- K<sub>4</sub>Li<sub>2</sub>Na<sub>2</sub>Se<sub>3</sub>Te (#42): AK13 (remark: doubtful) hole conductivity effective mass (directional harmonic mean) 2.001 m_e
- GeO<sub>8</sub>SiZn<sub>4</sub> (#216): GGA-PBEsol hole conductivity effective mass (directional harmonic mean) 1.177 m_e, polycrystalline shear modulus in the Voigt-Reuss-Hill approximation 71.59 GPa, VRH Young's modulus 191.3 GPa, elastic stiffness c11 267.9 GPa, elastic stiffness c12 157.7 GPa
- BiBr<sub>3</sub>Cl<sub>3</sub>HgNa (#1): AM05 hole conductivity effective mass (directional harmonic mean) 2.463 m_e
- CaS2 (I4/mcm): rSCAN hole conductivity effective mass (directional harmonic mean) 0.467 m_e
- MgHg2Zn2S5 (R3m): GGA-PBEsol hole conductivity effective mass (directional harmonic mean) 0.284 m_e, polycrystalline shear modulus in the Voigt-Reuss-Hill approximation 20.42 GPa, VRH Young's modulus 55.44 GPa, elastic stiffness c11 89.82 GPa, elastic stiffness c12 50.59 GPa
- Au<sub>2</sub>GeMgS<sub>4</sub> (#82): GGA-PBEsol (remark: doubtful: the gap is so narrow that the bands may be inverted) hole conductivity effective mass (directional harmonic mean) 0.166 m_e
- FrLiS (Cmcm): r²SCAN hole conductivity effective mass (directional harmonic mean) 1.384 m_e
- Al<sub>3</sub>GaP<sub>3</sub>Sb (#38): GGA-PBEsol hole conductivity effective mass (directional harmonic mean) 0.195 m_e, polycrystalline shear modulus in the Voigt-Reuss-Hill approximation 41.23 GPa, VRH Young's modulus 104.7 GPa, Poisson's ratio (Hill) 0.269, empirically predicted hardness H<sub>V</sub> 6.226 GPa
- GaAl3As3Sb (Amm2): LDA (remark: doubtful: the gap is so narrow that the bands may be inverted) hole conductivity effective mass (directional harmonic mean) 0.158 m_e
- As<sub>2</sub>Na<sub>4</sub>Zn (#166): TASK hole conductivity effective mass (directional harmonic mean) 0.994 m_e
- Ga<sub>5</sub>InSe<sub>3</sub>Te<sub>3</sub> (#8): rVV10 hole conductivity effective mass (directional harmonic mean) 0.192 m_e, polycrystalline shear modulus in the Voigt-Reuss-Hill approximation 14.90 GPa, VRH Young's modulus 37.56 GPa, Poisson's ratio (Hill) 0.261
- Ag<sub>2</sub>S<sub>2</sub>Sr (#164): GGA-PBEsol hole conductivity effective mass (directional harmonic mean) 0.317 m_e, polycrystalline shear modulus in the Voigt-Reuss-Hill approximation 26.96 GPa, VRH Young's modulus 71.21 GPa, elastic stiffness c11 109.2 GPa, elastic stiffness c12 47.46 GPa
- AgK<sub>2</sub>O<sub>4</sub>P (#121): GGA-PBEsol hole conductivity effective mass (directional harmonic mean) 1.752 m_e
- BaO<sub>8</sub>P<sub>2</sub>Ti (#164): HSE06 (remark: doubtful) hole conductivity effective mass (directional harmonic mean) 1.983 m_e
- Br<sub>3</sub>Hf<sub>2</sub>ISe<sub>4</sub> (#1): r²SCAN+D3(BJ)-ATM hole conductivity effective mass (directional harmonic mean) 1.938 m_e, formation energy referenced to the C2/m phases of HfSe<sub>2</sub>I<sub>2</sub> and HfSe<sub>2</sub>Br<sub>2</sub> 6.127 meV atom⁻¹
- Sr3As2 (P-3m1): TASK hole conductivity effective mass (directional harmonic mean) 0.499 m_e
- Li<sub>2</sub>MgSe<sub>3</sub>SnTe (#8): WC (remark: doubtful) hole conductivity effective mass (directional harmonic mean) 0.943 m_e
- CuNa<sub>2</sub>NbS<sub>4</sub> (#121): GGA-PBEsol (remark: doubtful) hole conductivity effective mass (directional harmonic mean) 1.520 m_e
- AuCl<sub>2</sub>K (#166): r²SCAN (remark: doubtful) hole conductivity effective mass (directional harmonic mean) 2.319 m_e
- Ag<sub>2</sub>CaSe<sub>2</sub> (#164): LDA hole conductivity effective mass (directional harmonic mean) 0.186 m_e
- BaCdSb<sub>2</sub>Sr (#8): rMGGAC hole conductivity effective mass (directional harmonic mean) 0.347 m_e
- LiNbO<sub>6</sub>S (#146): TASK hole conductivity effective mass (directional harmonic mean) 3.198 m_e
- Cs2KMoBr3F3 (Fmm2): BEEF-vdW (remark: doubtful) hole conductivity effective mass (directional harmonic mean) 7.261 m_e
- AsBeK (#187): HLE16 (remark: doubtful) hole conductivity effective mass (directional harmonic mean) 0.415 m_e
- Li<sub>2</sub>NaS<sub>2</sub>Se<sub>2</sub>V (#35): r²SCAN+D3(BJ)-ATM (remark: doubtful) hole conductivity effective mass (directional harmonic mean) 2.662 m_e
- MgO<sub>4</sub>Sr (#5): PBEsol+D3(BJ) hole conductivity effective mass (directional harmonic mean) 1.782 m_e
- Ca<sub>2</sub>H<sub>8</sub>PdPt (#12): AM05 hole conductivity effective mass (directional harmonic mean) 0.578 m_e, formation energy referenced to the Immm phases of CaPtH<sub>4</sub> and CaPdH<sub>4</sub> 0.202 meV atom⁻¹
- MgSe<sub>3</sub>Te<sub>2</sub>Zn<sub>4</sub> (#1): r²SCAN hole conductivity effective mass (directional harmonic mean) 0.355 m_e, highest zone-center phonon frequency of the computed cell 289.5 cm⁻¹, formation energy referenced to the I-4 phases of MgZn<sub>4</sub>Se<sub>5</sub> and MgZn<sub>4</sub>Te<sub>5</sub> 19.85 meV atom⁻¹
- Ge<sub>4</sub>Hf<sub>4</sub>PdPt<sub>3</sub> (#215): OFR2 hole conductivity effective mass (directional harmonic mean) 0.352 m_e
- ordered MgS<sub>0.2</sub>Te<sub>0.8</sub> (#160): r²SCAN hole conductivity effective mass (directional harmonic mean) 0.545 m_e
- monoclinic LuSbBr₆ (C2, #5): r²SCAN+D3(BJ) hole conductivity effective mass (directional harmonic mean) 1.683 m_e
- BaSr3H4As4 (Imm2): GGA-PBEsol hole conductivity effective mass (directional harmonic mean) 0.487 m_e